According to HSE06, BaRhP2O8 (#12) has a calculated band gap of 1.04 eV.
At the r2SCAN level, Zn3IrY4 (#123) shows an ε2 at 0.5 eV excluding the intraband (Drude) term of 57, an ε2 at 0.75 eV excluding the intraband (Drude) term of 20, an ε2 at 1 eV excluding the intraband (Drude) term of 12, an ε2 at 1.25 eV excluding the intraband (Drude) term of 17, an ε2 at 1.5 eV excluding the intraband (Drude) term of 18 and an ε2 at 2 eV excluding the intraband (Drude) term of 14.
At the r2SCAN level, Au4SnSb (F-43m) shows a real part of the dielectric function at 633 nm of 3.9 and an imaginary part of the relative permittivity at 633 nm of 18.
At the r2SCAN + spin-orbit coupling level, Sc4Zr3O12 (P1) shows a spin splitting of the valence band of 4 meV and a conduction-band spin splitting Δc of 1 meV.
According to r2SCAN, AuF4 (#43) has a bulk-to-shear modulus ratio of 2.46, a longitudinal elastic wave velocity (vl) of 2.66 km/s, a transverse sound velocity of 1.36 km/s, a mean sound speed of 1.53 km/s, a θ_Debye of 189 K and a minimum lattice thermal conductivity of 0.52 W m⁻¹ K⁻¹.
According to r2SCAN, Cu3BiSr2O6 (#123) has a m* of holes parallel to the (001) plane of 3.5 m0.
According to r2SCAN, PtCoMnNb (#47) has a stiffness coefficient c11 of 238 GPa, a stiffness coefficient c12 of 149 GPa, a stiffness coefficient c13 of 143 GPa, a stiffness coefficient c22 of 335 GPa, a stiffness coefficient c23 of 149 GPa and a stiffness coefficient c33 of 281 GPa.
According to r2SCAN, CrMo4Nb3 (#123) has an ε2 at 0.5 eV excluding the intraband (Drude) term of 65, an ε2 at 0.75 eV excluding the intraband (Drude) term of 40, an ε2 at 1 eV excluding the intraband (Drude) term of 37, an ε2 at 1.25 eV excluding the intraband (Drude) term of 37, an ε2 at 1.5 eV excluding the intraband (Drude) term of 37 and an ε2 at 2 eV excluding the intraband (Drude) term of 29.
According to r2SCAN+U, SnSc2FeO6 (#1) has a mean Bader effective charge QB of Fe of 1.48 e, a mean Bader effective charge QB of Sc of 2.11 e, a mean Bader effective charge QB of Sn of 2.52 e and a mean Bader effective charge QB of O of -1.37 e.
According to r2SCAN+rVV10, BiCuS2 (R-3m) has an in-plane electron effective mass m*ab of 0.20 m0 and a me*[001] of 2.4 m0.
At the HSE06 level, NbCs3F7 (#8) shows a maximum absolute local magnetic moment on Nb (atomic-sphere integration) of 0.52 μ_B.
At the r2SCAN+rVV10 level, ScLa2Tl3S6 (#12) shows an occupation n_6s per Tl atom of 1.9, a Tl 6s-band center vs. VBM (occupied states) of -4.48 eV, an occupation n_6p per Tl atom of 0.9, an occupation n_5d per La atom of 1.7, an occupation n_4f per La atom of 0.2 and a La 4f-band center vs. VBM (occupied states) of -1.79 eV.
According to r2SCAN, Sr2Ag4In3Al (P-4m2) has a ratio of absorption cross-section to particle volume for a small sphere suspended in water at wavelengths of 400 to 700 nm of 34 μm²/μm³ and a ratio of absorption cross-section to particle volume for a small sphere suspended in water at wavelengths of 700 to 1350 nm of 4.1 μm²/μm³.
At the r2SCAN level, Ca3Pd4Ge4 (I-43m) shows a L* (CIELAB colour) of 77, a color coordinate a* of -2, a CIELAB b* of 9 and a C* of 9.
At the HSE06 level, VK3Cl7 (#8) shows a maximum absolute local magnetic moment on V (atomic-sphere integration) of 0.95 μ_B.
According to r2SCAN, GaCu2BSe4 (#82) has a bulk-to-shear modulus ratio of 2.02, a longitudinal elastic wave velocity (vl) of 4.90 km/s, a transverse sound velocity of 2.67 km/s, a mean sound speed of 2.98 km/s, a θ_Debye of 331 K and a minimum lattice thermal conductivity of 0.79 W m⁻¹ K⁻¹.
According to r2SCAN, Ca8Ga2Si (C2/m) has a stiffness coefficient c11 of 45.2 GPa, a stiffness coefficient c12 of 17.9 GPa, a stiffness coefficient c13 of 14.1 GPa, a stiffness coefficient c22 of 63.1 GPa, a stiffness coefficient c23 of 20.0 GPa and a stiffness coefficient c33 of 52.6 GPa.
According to r2SCAN+U+rVV10, FeCaTlBr5 (#15) has a Fe spin moment magnitude (with SOC) of 3.56 μ_B.
At the HSE06 level, Cs3Dy2YS6 (C2/m) (remark: 4f levels left out) shows a calculated minimum direct band gap of 3.36 eV.
According to r2SCAN, Pd3EuS4 (#223) has a plasma energy of 2.08 eV, a root-mean-square Fermi velocity of 2.15 ×10⁵ m/s, a ρ·λ of 32.5 ×10⁻¹⁶ Ω m² and a transport spin polarization of -17 %.
According to r2SCAN, Hf2Ru5B4 (Pbam) has a plasma energy of 2.31 eV, a root-mean-square Fermi velocity of 2.42 ×10⁵ m/s, a ρ·λ of 24.6 ×10⁻¹⁶ Ω m², a lowest free-carrier plasma energy of 1.38 eV, a maximum plasma frequency of 3.12 eV and an electrical resistivity times electron mean free path (ρ·λ) for transport along the best axis of 14.8 ×10⁻¹⁶ Ω m².
According to r2SCAN+rVV10, Cs2Tm2HfTe6 (C2/m) has an electron effective mass m* of 0.56 m0.
According to r2SCAN+rVV10, Ni2Sr2Si (#166) has a ratio of absorption cross-section to particle volume for a small sphere suspended in water at wavelengths of 400 to 700 nm of 33 μm²/μm³ and a ratio of absorption cross-section to particle volume for a small sphere suspended in water at wavelengths of 700 to 1350 nm of 9.5 μm²/μm³.
According to r2SCAN+rVV10, ZrTeSe (#12) has an ε2 at 0.5 eV excluding the intraband (Drude) term of 0.53, an ε2 at 0.75 eV excluding the intraband (Drude) term of 2.0, an ε2 at 1 eV excluding the intraband (Drude) term of 5.5, an ε2 at 1.25 eV excluding the intraband (Drude) term of 15, an ε2 at 1.5 eV excluding the intraband (Drude) term of 22 and an ε2 at 2 eV excluding the intraband (Drude) term of 14.
At the r2SCAN level, L21 InZrAu2 shows an ε2 at 3 eV excluding the intraband (Drude) term of 12 and an ε2 at 5 eV excluding the intraband (Drude) term of 9.6.
At the r2SCAN+rVV10 shifted to the HSE06 gap level, C16H11AgF2N3O2P (P-1) shows a refractive index at 589 nm in a direction 21° from the a axis of 1.57, a n(589 nm, E nearly ⊥ ac) of 1.74 and a n(589 nm) at 22° from c of 2.62.
According to r2SCAN+rVV10, Sr6Si2NH (#14) has a dNN(Sr–N) of 2.52 Å, a dNN(Sr–H) of 2.72 Å and a dNN(Sr–Si) of 3.17 Å.
According to r2SCAN, Sn3IrNb12 (#47) (remark: metallic, and in good metals electrons carry most of the heat) has a bulk-to-shear modulus ratio of 2.46, a longitudinal elastic wave velocity (vl) of 5.47 km/s, a transverse sound velocity of 2.81 km/s, a mean sound speed of 3.15 km/s, a θ_Debye of 356 K and a minimum lattice thermal conductivity of 0.89 W m⁻¹ K⁻¹.
According to r2SCAN, Ga2In3Co2Zr4 (#10) has a volume per atom of 19.1 Å^3/atom.
At the r2SCAN+rVV10 level, KTlAgCl6 (C2) shows a mean Bader effective charge QB of K of 0.87 e, a mean Bader effective charge QB of Tl of 1.40 e, a mean Bader effective charge QB of Ag of 0.87 e and a mean Bader effective charge QB of Cl of -0.52 e.
According to r2SCAN, Co4ZrY (#216) has a formation energy per atom of -0.12 eV atom⁻¹.
At the HSE06 level, CuAgBa2S2F2 (#115) shows a calculated band gap of 2.71 eV.